At the DFT-r2SCAN level, a neutral W antisite on the Ta site in monoclinic Ta2WMo2Si3 (C2/c) (calculated in a cell of 32 atoms) shows a mean outward NN displacement Δr around the defect of -0.009 Å and a max. displacement of host atoms of 0.043 Å.

At the DFT-r2SCAN level, a neutral vacant C site (site 4 of 7) in monoclinic Hf3Nb3TiC7 (Cm) (calculated in a cell of 42 atoms) shows a DOS near E_F (about ±0.4 eV) of 0.254 states/eV per atom.